At the r2SCAN+rVV10 with HSE06 band edges level, Si2N2O(010) [Cmc2_1] with a Pr(0001) [P6_3/mmc] overlayer (remark: this method failed a lab check: a barrier's change between two metals on one substrate; 4f levels left out) shows an n-type Schottky barrier of 3.00 eV and a p-type Schottky barrier of 3.65 eV.
According to r2SCAN+rVV10 with HSE06 band edges, SnF3(111) [Fm-3m] with a MoP(0001) [P-6m2] overlayer, fit 3 (remark: this method failed a lab check: a barrier's change between two metals on one substrate) has an n-type Schottky barrier of 1.32 eV and a p-type Schottky barrier of 2.65 eV.
At the r2SCAN+rVV10 with HSE06 band edges level, CuInS2(101) [I-42d] with a Cu3Sn(001) [Pmmn] overlayer (remark: this method failed a lab check: a barrier's change between two metals on one substrate) shows an n-type Schottky barrier of 0.375 eV and a p-type Schottky barrier of 0.813 eV.
According to r2SCAN+rVV10 with HSE06 band edges, CuAlSe2(101) [I-42d] with a BaNbO3(110) [Pm-3m] overlayer (remark: this method failed a lab check: a barrier's change between two metals on one substrate) has an n-type Schottky barrier of 0.839 eV and a p-type Schottky barrier of 1.47 eV.
According to r2SCAN+rVV10 with HSE06 band edges, CaSc2O4(001) [Pnma] with an Ag(100) [Fm-3m] overlayer (remark: this method failed a lab check: a barrier's change between two metals on one substrate) has an n-type Schottky barrier of 1.86 eV and a p-type Schottky barrier of 3.34 eV.
According to r2SCAN with HSE06 band edges, a Zr contact on ZnTe(110) (remark: this method failed a lab check: a barrier's change between two contacts on one III–V crystal; this method failed a lab check: a barrier's change between two nitrides or other such compounds on Si or Ge) has an n-type Schottky barrier of 0.838 eV and a p-type Schottky barrier of 1.12 eV.
At the r2SCAN+rVV10 with HSE06 band edges level, Pm-3m ErMg(100) on P21/c La2Si2O7(011) (remark: this method failed a lab check: a barrier's change between two metals on one substrate; 4f levels left out) shows an n-type Schottky barrier of 1.68 eV and a p-type Schottky barrier of 5.27 eV.
According to r2SCAN+rVV10 with HSE06 band edges, Cmcm ZrSi2(010) on C2/c Ba2ZnO3(001) (remark: this method failed a lab check: a barrier's change between two metals on one substrate) has an n-type Schottky barrier of 1.11 eV and a p-type Schottky barrier of 3.36 eV.
At the r2SCAN+rVV10 with HSE06 band edges level, SiO2(001) [P4_32_12] with a Cr3C2(001) [Pnma] overlayer (remark: this method failed a lab check: a barrier's change between two metals on one substrate) shows an n-type Schottky barrier of 3.23 eV and a p-type Schottky barrier of 4.37 eV.
According to r2SCAN+rVV10 with HSE06 band edges, Si2CN4(100) [Aea2] with a Ta5Si3(110) [I4/mcm] overlayer (remark: this method failed a lab check: a barrier's change between two metals on one substrate) has an n-type Schottky barrier of 3.09 eV and a p-type Schottky barrier of 2.67 eV.
According to r2SCAN+rVV10 with HSE06 band edges, NiF2(101) [P4_2/mnm] with a TiAl3(101) [I4/mmm] overlayer (remark: this method failed a lab check: a barrier's change between two metals on one substrate) has an n-type Schottky barrier of 2.38 eV and a p-type Schottky barrier of 3.61 eV.
At the r2SCAN with HSE06 band edges level, MoSi2 on AlGaSb2(110) (remark: this method failed a lab check: a barrier's change between two contacts on one III–V crystal; this method failed a lab check: a barrier's change between two nitrides or other such compounds on Si or Ge) shows an n-type Schottky barrier of 0.239 eV and a p-type Schottky barrier of 0.609 eV.
According to r2SCAN with HSE06 band edges, a TaSi2 contact on GaAs(001) (remark: this method failed a lab check: a barrier's change between two contacts on one III–V crystal; this method failed a lab check: a barrier's change between two nitrides or other such compounds on Si or Ge) has an n-type Schottky barrier of 0.469 eV and a p-type Schottky barrier of 0.756 eV. When TaSi2 on GaAs is measured, the Schottky barrier for electrons is 0.78 eV (crystallized silicide, annealed 800 C 20 min).
According to r2SCAN+rVV10 with HSE06 band edges, BaTiO3(100) [P4mm] with a B13C2(0001) [R-3m] overlayer (remark: this method failed a lab check: a barrier's change between two metals on one substrate) has an n-type Schottky barrier of -0.00553 eV and a p-type Schottky barrier of 3.29 eV.
According to r2SCAN+rVV10 with HSE06 band edges, Sn(100) on Hf-ended SrHfO3(101) (orthorhombic perovskite structure) has an n-type Schottky barrier of 2.28 eV.
At the r2SCAN+rVV10 with HSE06 band edges level, Cmcm TaB(111) on C2/c Y2MoO6(100) (remark: this method failed a lab check: a barrier's change between two metals on one substrate) shows an n-type Schottky barrier of 0.367 eV and a p-type Schottky barrier of 2.96 eV.
According to r2SCAN+rVV10 with HSE06 band edges, P63/mmc Ti(0001) on F-43m InAs(111)A (remark: this method failed a lab check: a barrier's change between two metals on one substrate) has an n-type Schottky barrier of 0.0182 eV and a p-type Schottky barrier of 0.273 eV.
According to r2SCAN+rVV10 with HSE06 band edges, monolayer TiS3 on Ru(0001) (remark: the sheet didn't stay whole; this method failed a lab check: a barrier's change between two contacts, against spectra) has an n-type Schottky barrier of 0.130 eV and a p-type Schottky barrier of 0.985 eV.
According to r2SCAN+rVV10 with HSE06 band edges, CuInTe2(110) [I-42d] with a Fe(110) [Im-3m] overlayer (remark: this method failed a lab check: a barrier's change between two metals on one substrate) has an n-type Schottky barrier of 0.179 eV and a p-type Schottky barrier of 0.652 eV.
At the r2SCAN+rVV10 with HSE06 band edges level, CaMoO4(001) [I4_1/a] with a RuAl(111) [Pm-3m] overlayer (remark: this method failed a lab check: a barrier's change between two metals on one substrate) shows an n-type Schottky barrier of 0.419 eV and a p-type Schottky barrier of 4.40 eV.
According to r2SCAN with HSE06 band edges, Ti on Ge(001) has an n-type Schottky barrier of 0.447 eV and a p-type Schottky barrier of 0.206 eV. Measurements on Ti on Ge find a Schottky barrier for electrons of 0.56 eV (n-type).
According to r2SCAN+rVV10 with HSE06 band edges, Ca3PN(110) [Pm-3m] with a Ru(0001) [P6_3/mmc] overlayer (remark: this method failed a lab check: a barrier's change between two metals on one substrate) has an n-type Schottky barrier of 1.65 eV and a p-type Schottky barrier of -0.0330 eV.
At the r2SCAN+rVV10 with HSE06 band edges level, Ba2NF(10-14) [R-3m] with a Sn(110) [I4_1/amd] overlayer (remark: this method failed a lab check: a barrier's change between two metals on one substrate) shows an n-type Schottky barrier of 0.534 eV and a p-type Schottky barrier of 1.31 eV.
According to r2SCAN with HSE06 band edges, a Hf3Si2 contact on ZnTe(110) (remark: this method failed a lab check: a barrier's change between two contacts on one III–V crystal; this method failed a lab check: a barrier's change between two nitrides or other such compounds on Si or Ge) has an n-type Schottky barrier of 0.903 eV and a p-type Schottky barrier of 1.06 eV.